{"formula": "Tl2(IO3)3", "sg": "P-1", "case": "F on O's site, site 2i at 0.32 0.84 0.33", "xc": "HSE06", "remark": "further charges may be stable", "(+/-) defect level above the top of the valence band [eV]": 2.26, "(+/-) defect level below the bottom of the conduction band [eV]": 0.70}
{"formula": "ZnRhF5", "sg": "C2/c", "case": "Li on Zn's site", "xc": "r²SCAN with HSE06 band edges", "remark": "further charges may be stable", "(0/-) defect level above the top of the valence band [eV]": 1.38, "(0/-) defect level below the bottom of the conduction band [eV]": 1.85}
{"formula": "Sr2YAg5S6 (strontium yttrium silver sulfide)", "sg": "C2/m", "case": "Mg on the Y site (Mg_Y)", "xc": "r²SCAN with HSE06 band edges", "(0/-) defect level above the top of the valence band [eV]": 0.06, "(0/-) defect level below the bottom of the conduction band [eV]": 2.23}
{"formula": "SSe3Zn4", "sg": "R3m", "case": "F on the S site (F_S)", "xc": "DD-RSH-CAM", "(+/-) defect level above the top of the valence band [eV]": 2.43, "(+/-) defect level below the bottom of the conduction band [eV]": 0.67}
{"formula": "alpha-potassium hydrogen fluoride", "sg": "I4/mcm", "case": "S on the F site (S_F)", "xc": "r²SCAN with HSE06 band edges", "remark": "further charges may be stable", "(0/-) defect level above the top of the valence band [eV]": 5.26, "(0/-) defect level below the bottom of the conduction band [eV]": 4.14}
{"formula": "Mg2Si2AsP3", "sg": "C2", "case": "O on P's site, site 2b at 0 0.72 0.5", "xc": "r²SCAN with HSE06 band edges", "(+/0) defect level above the top of the valence band [eV]": 1.12, "(+/0) defect level below the bottom of the conduction band [eV]": 0.81, "(0/-) defect level above the top of the valence band [eV]": 1.45, "(0/-) defect level below the bottom of the conduction band [eV]": 0.48}
{"formula": "BaP2Si2", "sg": "P42mc", "case": "S on the P site (S_P)", "xc": "HSE06", "remark": "further charges may be stable", "(+/-) defect level above the top of the valence band [eV]": 1.29, "(+/-) defect level below the bottom of the conduction band [eV]": 0.05}
{"formula": "trimagnesium dinitride", "sg": "Ia-3", "case": "N-site vacancy (V_N), 8a site at (0, 0, 0)", "xc": "r²SCAN with HSE06 band edges", "(3+/2+) defect level above the top of the valence band [eV]": 0.29, "(3+/2+) defect level below the bottom of the conduction band [eV]": 2.46, "(2+/+) defect level above the top of the valence band [eV]": 1.09, "(2+/+) defect level below the bottom of the conduction band [eV]": 1.67, "(+/0) defect level above the top of the valence band [eV]": 2.72, "(+/0) defect level below the bottom of the conduction band [eV]": 0.03}
{"formula": "Cu2ZnGeTe4", "sg": "I-4", "case": "Al on Ge's site", "xc": "HSE06", "(0/-) defect level above the top of the valence band [eV]": 0.02, "(0/-) defect level below the bottom of the conduction band [eV]": 0.53}
{"formula": "AgCdCuSe4Si", "sg": "I-4", "case": "F on the Se site (F_Se)", "xc": "DD-RSH-CAM", "(+/0) defect level above the top of the valence band [eV]": 1.84, "(+/0) defect level below the bottom of the conduction band [eV]": 0.01}
{"formula": "CsHoZnTe3", "sg": "Cmcm", "case": "Al on Zn's site", "xc": "HSE06", "remark": "further charges may be stable; 4f levels left out", "(+/-) defect level above the top of the valence band [eV]": 1.96, "(+/-) defect level below the bottom of the conduction band [eV]": 0.11}
{"formula": "BaTe4O9", "sg": "C2/c", "case": "C on O's site, site 8f at 0.01 0.5 0.06", "xc": "r²SCAN with HSE06 band edges", "remark": "further charges may be stable", "(4+/2+) defect level above the top of the valence band [eV]": 1.61, "(4+/2+) defect level below the bottom of the conduction band [eV]": 2.68, "(2+/0) defect level above the top of the valence band [eV]": 1.84, "(2+/0) defect level below the bottom of the conduction band [eV]": 2.46, "(0/2-) defect level above the top of the valence band [eV]": 2.42, "(0/2-) defect level below the bottom of the conduction band [eV]": 1.88}